According to r2SCAN meta-GGA, NbGeAs in I4mm, no. 107 has a formation enthalpy of -0.36 eV per atom. At the GGA-PBEsol level, Zn3Be2SSe4 in R3m, no. 160 shows a formation enthalpy of -0.72 eV per atom. According to GGA-PBEsol, Pt4WHf in Pmmm, no. 47 has a formation enthalpy of -0.68 eV per atom. At the PET-MAD-S 1.6 (machine-learned potential) level, MgKPCl6 in P312, no. 149 shows a formation enthalpy of -1.48 eV per atom. According to TM, Ti3Ta3Al2C4 in P-3m1 has a formation enthalpy of -0.76 eV per atom. According to MS-PBEl, BaZrP2O8 in P-3m1 has a formation enthalpy of -2.86 eV per atom. According to LAK, Ga3IrLa in I4mm, no. 107 has a formation enthalpy of -0.77 eV per atom. According to GGA-PBEsol, Au2SrTe2 in I4/mmm, no. 139 has a formation enthalpy of -0.53 eV per atom. At the GGA-PBEsol level, BaSr3Mg2Sb4 in Cm shows a formation enthalpy of -0.93 eV per atom. According to RPA@r2SCAN, GaSn2O in R3m, no. 160 has a formation enthalpy of -0.35 eV per atom. According to r2SCAN+rVV10, ZnPb2HgTe4 in C2/m, no. 12 (remark: doubtful: it includes the strain energy of another functional's geometry) has a formation enthalpy of -0.28 eV per atom. According to GGA-PBEsol, RhAgRb2H6 in P-3m1, no. 164 has a formation enthalpy of -0.28 eV per atom. At the optB88-vdW level, CaIn2Se4 in I422 shows a formation enthalpy of -0.90 eV per atom. According to AM05, In3AuSc4 in P4/mmm, no. 123 (remark: doubtful: it includes the strain energy of another functional's geometry) has a formation enthalpy of -0.54 eV per atom. According to r2SCAN+rVV10+SOC, Zn3PbTe4 in P-43m, no. 215 has a formation enthalpy of -0.32 eV per atom. At the GGA-PBEsol level, Pd2Zr3Hf in P4mm, no. 99 shows a formation enthalpy of -0.50 eV per atom. According to RPA@r2SCAN, Ir2V3Nb3 in R32, no. 155 has a formation enthalpy of -0.45 eV per atom. At the r2SCAN+rVV10 level, Mo6RuCo in Pm-3 shows a formation enthalpy of 0.09 eV per atom. At the GGA-PBEsol level, Cu4PdSc in F-43m, no. 216 shows a formation enthalpy of -0.35 eV per atom. At the optB88-vdW level, Zr4Ge2CN in P-3m1, no. 164 shows a formation enthalpy of -1.11 eV per atom. At the RPA@r2SCAN level, AgPt in P-6m2, no. 187 shows a formation enthalpy of -0.06 eV per atom. At the HSE06 hybrid DFT level, Zn2MnBa2As2O2 in I4/mmm, no. 139 shows a formation enthalpy of -1.49 eV per atom. At the r2SCAN+D3(BJ) level, Mo4Se5STe2 in P1, no. 1 shows a formation enthalpy of -0.66 eV per atom. According to r2SCAN meta-GGA, LuSbO4 in I41/a, no. 88 has a formation enthalpy of -2.55 eV per atom. According to optB88-vdW, Al2SeSCl2 in P-1 (remark: doubtful: it includes the strain energy of another functional's geometry) has a formation enthalpy of -1.43 eV per atom. According to HSE06+D3(BJ), CdSbCl in P21/m, no. 11 (remark: doubtful: it relaxed to a cell whose proportions differ from the given one's by over 8%) has a formation enthalpy of -0.59 eV per atom. At the WC level, Mg2Sr3BaAs2P2 in Cm, no. 8 (remark: doubtful: it includes the strain energy of another functional's geometry) shows a formation enthalpy of -1.06 eV per atom. At the GGA-PBEsol level, Sc2Pt3Al in R-3m shows a formation enthalpy of -1.15 eV per atom. According to WC, AlIr2TaCa in I-4m2, no. 119 has a formation enthalpy of -0.63 eV per atom. According to r2SCAN-L, AlGaP2 in P21/m, no. 11 has a formation enthalpy of -0.40 eV per atom. According to r2SCAN meta-GGA, MgBaSrPAs in Cmc21, no. 36 has a formation enthalpy of -1.23 eV per atom. According to r2SCAN meta-GGA, Au3Ba2 in R-3m, no. 166 has a formation enthalpy of -0.79 eV per atom.